Simulation summary

orthorhombic PdSrP (Amm2, no. 38)
functional: MACE-MPA-0 (machine-learned potential)
shear modulus (Hill average): 34.57 GPa
Young's modulus (Hill average): 90.01 GPa
highest zone-centre vibration of the computed cell: 265.6 cm⁻¹
Poisson's ratio (Hill average): 0.302
longitudinal speed of sound in a polycrystal: 4.660 km/s
transverse speed of sound in a polycrystal: 2.483 km/s

hexagonal CoTi₅ (P6₃/mmc, no. 194)
functional: SevenNet-l3i5 (machine-learned potential)
shear modulus (Hill average): 26.82 GPa
Young's modulus (Hill average): 74.67 GPa
elastic constant C11: 153.1 GPa
elastic constant C12: 84.71 GPa
elastic constant C13: 98.49 GPa
elastic constant C33: 174.6 GPa

Ta2AgPd3Cu2 (I4/mmm)
functional: EAM (force field)
remark: doubtful: it relaxed to a cell whose proportions differ from the given one's by over 8%
shear modulus (Hill average): 24.21 GPa
Young's modulus (Hill average): 68.55 GPa
highest zone-centre vibration of the computed cell: 215.3 cm⁻¹
energy of mixing from TaAg2Cu and TaPd2Cu in the P4/mmm structure: 10.59 meV/atom
Poisson's ratio (Hill average): 0.415
longitudinal speed of sound in a polycrystal: 3.711 km/s

orthorhombic TiHfC₂ (Pmmn, no. 59)
functional: PET-OMAD-S (machine-learned potential)
shear modulus (Hill average): 164.0 GPa
Young's modulus (Hill average): 401.9 GPa
Poisson's ratio (Hill average): 0.225
longitudinal speed of sound in a polycrystal: 7.035 km/s
transverse speed of sound in a polycrystal: 4.189 km/s
elastic Debye temperature: 618.5 K

B4AlSbP2As2 (Imm2)
functional: PET-MAD-S 1.6 (machine-learned potential)
shear modulus (Hill average): 89.48 GPa
Young's modulus (Hill average): 215.8 GPa
highest zone-centre vibration of the computed cell: 743.6 cm⁻¹
Poisson's ratio (Hill average): 0.206
Vickers hardness (empirical estimate): 13.51 GPa
longitudinal speed of sound in a polycrystal: 7.367 km/s

Ni5Cu6 (C2/m)
functional: EAM (force field)
shear modulus (Hill average): 63.25 GPa
Young's modulus (Hill average): 166.8 GPa
Poisson's ratio (Hill average): 0.319
longitudinal speed of sound in a polycrystal: 5.192 km/s
transverse speed of sound in a polycrystal: 2.679 km/s
elastic Debye temperature: 395.0 K

orthorhombic ZnAg₂SiS₂Te₂ (Fmm2, no. 42)
functional: SevenNet-0 (machine-learned potential)
shear modulus (Hill average): 10.61 GPa
Young's modulus (Hill average): 29.48 GPa
highest zone-centre vibration of the computed cell: 400.7 cm⁻¹
Poisson's ratio (Hill average): 0.389
longitudinal speed of sound in a polycrystal: 3.391 km/s
transverse speed of sound in a polycrystal: 1.446 km/s

monoclinic Hf₃Co₂Ge₄ (C2/m, no. 12)
functional: PET-OMat-S (machine-learned potential)
shear modulus (Hill average): 56.89 GPa
Young's modulus (Hill average): 150.5 GPa
Poisson's ratio (Hill average): 0.323
longitudinal speed of sound in a polycrystal: 4.506 km/s
transverse speed of sound in a polycrystal: 2.304 km/s
elastic Debye temperature: 303.4 K

hexagonal CoZr₃Hf₃Sb₂ (P6̄2m, no. 189)
functional: MACE-MPA-0 (machine-learned potential)
shear modulus (Hill average): 60.18 GPa
Young's modulus (Hill average): 155.1 GPa
elastic constant C11: 199.8 GPa
elastic constant C12: 92.82 GPa
elastic constant C13: 92.33 GPa
elastic constant C33: 154.4 GPa

rhombohedral Cu₃Ag₂ (R3̄m, no. 166)
functional: PET-OMat-S (machine-learned potential)
shear modulus (Hill average): 31.04 GPa
Young's modulus (Hill average): 85.38 GPa
elastic constant C11: 170.5 GPa
elastic constant C12: 95.20 GPa
elastic constant C13: 80.35 GPa
elastic constant C33: 173.7 GPa

tetragonal RuIr₅Ta₂Si₄ (I4/mmm, no. 139)
functional: MACE-MPA-0 (machine-learned potential)
shear modulus (Hill average): 105.0 GPa
Young's modulus (Hill average): 283.4 GPa
highest zone-centre vibration of the computed cell: 375.5 cm⁻¹
energy of mixing from TaRu3Si2 and TaIr3Si2 in the P4/mmm structure: -36.59 meV/atom
Poisson's ratio (Hill average): 0.350
longitudinal speed of sound in a polycrystal: 5.453 km/s

cubic W₂TaTi (F4̄3m, no. 216)
functional: MACE-MPA-0 (machine-learned potential)
shear modulus (Hill average): 69.93 GPa
Young's modulus (Hill average): 190.3 GPa
elastic constant C11: 358.5 GPa
elastic constant C12: 163.3 GPa
elastic constant C44: 55.80 GPa
Poisson's ratio (Hill average): 0.361

SrIrRhO6 (P312)
functional: MACE-MPA-0 (machine-learned potential)
shear modulus (Hill average): 30.35 GPa
Young's modulus (Hill average): 80.85 GPa
highest zone-centre vibration of the computed cell: 598.3 cm⁻¹
energy of mixing from SrIr2O6 and SrRh2O6 in the P-31m structure: -37.25 meV/atom
Poisson's ratio (Hill average): 0.332
longitudinal speed of sound in a polycrystal: 4.455 km/s

orthorhombic Pd₂Rh₉Ir₃Cr₂ (Fmm2, no. 42)
functional: PET-OMat-S (machine-learned potential)
shear modulus (Hill average): 136.1 GPa
Young's modulus (Hill average): 342.9 GPa
highest zone-centre vibration of the computed cell: 250.6 cm⁻¹
energy of mixing from CrRh6Pd and CrIr6Pd in the P4/mmm structure: -7.370 meV/atom
Poisson's ratio (Hill average): 0.260
longitudinal speed of sound in a polycrystal: 5.572 km/s

trigonal Pt₂RuSc₃ (P3̄m1, no. 164)
functional: PET-OMAD-S (machine-learned potential)
remark: doubtful: the cell is unstable against strain in DFT
shear modulus (Hill average): 21.95 GPa
Young's modulus (Hill average): 62.63 GPa
elastic constant C11: 209.3 GPa
elastic constant C12: 123.6 GPa
elastic constant C13: 96.93 GPa
elastic constant C33: 231.5 GPa

tetragonal Rh₄MoZr₅ (P4/mmm, no. 123)
functional: PET-OMAD-S (machine-learned potential)
shear modulus (Hill average): 41.18 GPa
Young's modulus (Hill average): 113.8 GPa
elastic constant C11: 205.2 GPa
elastic constant C12: 155.3 GPa
elastic constant C13: 122.7 GPa
elastic constant C33: 232.2 GPa